At the HSE06 ΔSCF on r2SCAN+rVV10 geometries level, a Cl atom (bonded to Al, and to Hf of the surface) of intact adsorbed AlMe2Cl on clean (001)-oriented monoclinic HfO2 surface (surface concentration Γ = 0.95 nm⁻²) (remark: its lab check passed, but had no case like this; the surface is metastable, as it has a lower form; a bond of the surface opens) shows a Cl 2p3/2 BE (vs. E_vac of the adsorbate-free surface, one-point calibration to experiment) of 205.01 eV. According to HSE06 ΔSCF on r2SCAN+rVV10 geometries, a Cl atom (in Cl4Ta; bonded to Ta, and to Ga of the surface; Cl-Ta 2.71 Å, Cl-surface Ga 2.26 Å) of reacted TaCl5 (split into Cl4Ta (on Ga and O) and Cl (on Ga)) on clean β-Ga2O3(010) surface (surface concentration Γ = 0.73 nm⁻²) (remark: its lab check passed, but had no case like this; the surface is metastable, as it has a lower form; other products may be lower) has a Cl 2p3/2 BE (vs. E_vac of the adsorbate-free surface, one-point calibration to experiment) of 204.95 eV. According to HSE06 ΔSCF on r2SCAN+rVV10 geometries, a Cl atom (bonded to Si, and to Zr of the surface) of intact adsorbed SiH2Cl2 on clean (-111)-oriented monoclinic ZrO2 surface (surface concentration Γ = 0.75 nm⁻²) (remark: its lab check passed, but had no case like this; at best metastable, as a reacted form is lower) has a Cl 2p3/2 BE (vs. E_vac of the adsorbate-free surface, one-point calibration to experiment) of 204.44 eV.